Computed values

With r2SCAN+rVV10, we obtain for an unsupported 8-cation-layer (101) slab cleaved from ferroelectric o-HfO₂ (Pca21) (polar axis [001], O → N on the + face and O → F on the − face, 1 each per 36 Å²) (remark: not checked against measurements) a mean bond length of F bound to 1 cation (at the polarization's negative face) of 1.91 Å, a mean Bader charge of F bound to 1 cation (at the polarization's negative face) of -0.70 e, a mean cation–O bond length for 3-coordinate O on the negatively polarized surface of 2.11 angstrom and a mean Bader charge on O atoms coordinated to 3 cations on the negatively poled surface of -1.31 e. Calculations on an isolated slab with 5 metal-atom layers built from bulk P21/c Hf₀.₅Zr₀.₅O₂ in the (1̄11) orientation (Hf and Zr on alternate atomic planes, top and bottom surfaces each with 4 × (2 F in place of one O) per 44 Å² cell) with r2SCAN+rVV10 (remark: not checked against measurements) yield a mean bond length of F bound to 1 cation (at the face with the higher vacuum level) of 1.89 Å, a mean Bader charge of F bound to 1 cation (at the face with the higher vacuum level) of -0.65 e, an average M–F_2c bond length at the higher-vacuum-level surface of 2.08 angstrom, an average partial charge (Bader) of F with cation coordination number 2 at the higher-vacuum-level termination of -0.72 e, an average M–F_3c bond length at the higher-vacuum-level surface of 2.24 angstrom and an average partial charge (Bader) of F with cation coordination number 3 at the higher-vacuum-level termination of -0.76 e. Calculations on a (101̄0) slab in vacuum with 6 cation layers cleaved from bulk wurtzite ZnO (space group P6_3mc) (2×1 slab, coverage of 3 HF per 34 Å² on each face) with r2SCAN+rVV10 (remark: not checked against measurements) yield a bond length averaged over surface fluorine atoms attached to 1 cation of 1.95 angstrom, an average Bader charge of surface F bonded to 1 cation of -0.77 e, an average surface M–F_2c bond length of 2.01 angstrom, an average Bader charge of 2-fold coordinated surface F of -0.77 e, an average surface M–F_3c bond length of 2.02 angstrom and an average Bader charge of 3-fold coordinated surface F of -0.77 e. With r2SCAN+rVV10, we obtain for a freestanding ZrO₂ thin film with (111) surfaces and 5 cation layers derived from the cubic P4̄3m structure (with 1 adsorbed HF per face in a 45 Å² surface unit cell) (remark: not checked against measurements; the film left that phase as it relaxed, and what it became depends on the search) a bond length averaged over surface fluorine atoms attached to 1 cation of 1.95 angstrom, an average Bader charge of surface F bonded to 1 cation of -0.73 e, an average surface M–O_3c bond length of 2.16 angstrom, an average Bader charge of 3-fold coordinated surface O of -1.32 e, an average surface M–O_4c bond length of 2.23 angstrom and an average Bader charge of 4-fold coordinated surface O of -1.34 e.